We ran LAK on r2SCAN geometries on an In atom (bonded to 5 O; 3.90 Å from the defect) at interstitial H (charge +1; as a hydroxyl; nearest metals Zn at 2.3 Å, In at 2.6 Å, In at 2.7 Å, In at 2.8 Å and In at 3.0 Å) in a-InZnO (In:Zn = 2:1) (remark: such values missed their lab check, which had only other elements; a learned potential made the glass) and found that its C_Q (e²qQ/h) of ¹¹⁵In is 201 MHz.
We ran RPBE ΔSCF on r2SCAN+rVV10 geometries on a C atom (bonded to 3 H and N; C-N 1.47 Å; one of 4 alike) of intact adsorbed Sn(NMe2)4 on bare Al(111) (coverage 0.91 per nm²) (remark: its lab check passed, but had no case like this; partly dissociated, with a bond stretched by over 18%; at best metastable, as a reacted form is lower) and found that its C 1s BE (vs. E_F, one-point calibration to experiment) is 285.36 eV.
We ran r2SCAN on HSE06 geometries on S on O's site next to a vacancy of Hf in monoclinic HfO2 [P21/c] (charge -1, spin 1/2, on the O site with 3 Hf at a mean 2.08 Å, about C1 symmetry) (remark: this charge is never the stable one) and found that its net spin magnetization summed over all Hf sites is 0.02 electrons, its net spin magnetization summed over all O sites is 0.38 electrons and its net spin magnetization summed over all S sites is 0.60 electrons.
We ran HSE06 on P on N's site next to interstitial F in wurtzite GaN [P63mc] (net spin 0 μB at charge +1 and 1 μB at charge 0) (remark: one charge is never the lowest (negative U)) and found that its mass-weighted lattice relaxation ΔQ between the +1 and 0 charge states is 6.05 amu^½ Å and its largest atomic displacement between the +1 and 0 charge states is 0.82 angstrom.
When 1H-MoS2 monolayer (free-standing) with one upper-face S replaced by O, plus one Cl atom is calculated with transition-state theory on r2SCAN+rVV10 (remark: not checked against measurements; bonds of the sheet break open; new bonds form within the sheet; the atom probably desorbs more easily than it passes; rough, by a factor of ten or more; no tunnelling), the log10 k_pen (s⁻¹), from where it lands from above, 25 °C is -111.7, the log10 of the prefactor for crossing the barrier through the sheet in s⁻¹ (from where it lands from above, 25 °C) is 11.1, the log10 k_pen (s⁻¹), from where it lands from above, 400 °C is -43.2 and the log10 of the prefactor for crossing the barrier through the sheet in s⁻¹ (from where it lands from above, 400 °C) is 11.1.
We ran RPBE//rev-vdW-DF2 on RuOF4(ads) → RuF4(ads) + O(ads) on Ru(0001) at a Zn precoverage of 15.7 nm⁻² (lateral cell area: 1.02 nm²) (remark: the barrier may be far too high, as the path may not begin at the reactant's lowest pose) and found that its apparent activation energy relative to the gas-phase reactant is -0.70 eV.
When AlP:Ge (F-43m, [Ge] = 1.5×10²¹ cm⁻³, 6.25% of the Al sublattice) (neutral dopants on a regular lattice, r2SCAN cell of the dopant-free crystal, SOC off) is calculated with HSE06 on r2SCAN geometries (remark: not checked against measurements), the ε_F − ε_c for the undoped host with a jellium background at matched electron concentration is 0.548 eV.
We ran LAK on r2SCAN geometries on an O atom (bonded to 1 In and 3 Ga at 1.90 to 2.24 Å) in a-InGaO (In:Ga = 1:2) (quenched structure 3, no defects) (remark: such values missed their lab check; a learned potential made the glass) and found that its C_Q(¹⁷O) is 1.50 MHz.
We ran rev-vdW-DF2 on the reaction Mo(N(CH3)2)4* → Mo(N(CH3)2)3* + N(CH3)2* on Mo/Si-terminated tetragonal MoSi2(110) (remark: this method missed its lab check) and found that its E_TS − E_IS, with the adsorbed reactant as initial state is 1.06 eV and its apparent activation energy relative to the gas-phase reactant is -3.08 eV.
When the band of the Ga-O stretch of OH bonded to Ga (the higher in wavenumber of 2 such; one mode per cell) at the reacting site before the step O-H* + HfCl4 → O-HfCl3* + HCl on a-InGaZnO4 with 6.9 surface OH sites per nm² (A_cell = 1.2 nm²) is calculated with r2SCAN+rVV10 (remark: not checked against measurements; one small patch, and a learned potential made the glass), the IR intensity per cell with the field normal to the surface is 22 km/mol.
When diffusion of the interstitial C along the coincidence interface of tetragonal MoSi2(110) with Ti(0001) (4:9 coincidence cell, rotation angle 0.1°, Ti strained by 2.8% and 2.5%) is calculated with r²SCAN (remark: this method missed its lab check; an idealized interface; the defect probably lies lower away from the interface), the E_m along [-111] is 1.36 eV, the in-plane migration barrier perpendicular to [-111] is 1.36 eV, the lowest-direction migration energy relative to bulk is 0.84 eV and the migration barrier in the easiest direction minus the bulk's, plus the segregation energy is -4.40 eV.
When the transfer of one chlorine atom from SiCl4* to the surface, leaving SiCl3*, on Co/Si-terminated CoSi(100) at an initial coverage of 20.5 Co* per nm² (lateral cell area: 1.17 nm²) is calculated with RPBE//rev-vdW-DF2 (remark: further bonds break past the saddle), the apparent activation energy relative to the gas-phase reactant is 1.02 eV and the transition-state destabilization relative to the clean surface, both energies referenced to the gas (positive = less stable) is -0.05 eV.
We ran HSE06 on r2SCAN geometries on an O atom (bonded to 2 In and 2 Zn; 3.00 Å from the defect) at an O vacancy with one H 3.6 Å away (charge -1; as H on metal; the missing O was bonded to 1 In and 3 Zn; the metals nearest to the vacant site are In at 2.0 Å, Zn at 2.1 Å, In at 2.4 Å, In at 2.6 Å and Zn at 3.1 Å) in a-InZnO (In:Zn = 1:1) (remark: such values missed their lab check; a learned potential made the glass; it may ionize in a larger cell; metals trap two of the electrons, and in HSE06 such forms are almost never as stable as charge +1) and found that its C_Q(¹⁷O) is 1.58 MHz.
We ran PBEsol on HSE06 geometries on the Al-Al pair (Al_Si–Al_Si) in zircon (ZrSiO4) (charge -1, spin 1/2, about Cs symmetry, nucleus: Al with 4 O at 1.73 Å, part of the defect, 3.3 Å from the atom with the most spin) (remark: this charge is never the stable one; the isotropic part lacks core polarization) and found that its ²⁷Al isotropic hyperfine coupling constant is -5.82 MHz and its axial part b of the aluminum-27 hyperfine interaction (A∥ = A_iso + 2b) is 0.28 MHz.
When the reaction Rh(cod)(Cp)* → Rh(cyclo[CCHCHCHCH])(cod)* + H* on Rh(211) precovered with 7.9 O per nm² (1.78 nm² cell, cod: 1,5-cyclooctadiene) is calculated with rev-vdW-DF2 (remark: this method missed its lab check on clean surfaces' barriers; the surface itself rearranges; the layer rearranges into a higher form than its reference, and a lower one may exist; an adsorbate's ring lies on the surface, and has nearly left its metal), the E_TS − E_IS, with the adsorbed reactant as initial state is 1.12 eV.
When an O atom (bonded to 4 Zn; 3.18 Å from the defect) at an O vacancy with one H 3.9 Å away (charge -1; as H on metal; the missing O was bonded to 1 In and 3 Zn; the metals nearest to the vacant site are Zn at 1.5 Å, Zn at 1.7 Å, Zn at 1.8 Å, Zn at 2.6 Å and Zn at 2.9 Å) in a-InZnO (In:Zn = 1:3) is calculated with r²SCAN (remark: not checked against measurements; a learned potential made the glass; metals trap two of the electrons, and in HSE06 such forms are almost never as stable as charge +1; without the cell's charged background, about 0.2 eV higher per unit of positive charge; with the core hole its sign may differ), the O 1s XPS binding energy shift (initial-state approximation) referenced to the mean of all O sites in the defect-free film is 0.10 eV and the O 1s binding energy shift in the initial-state approximation, relative to the same atom without the defect is 0.00 eV.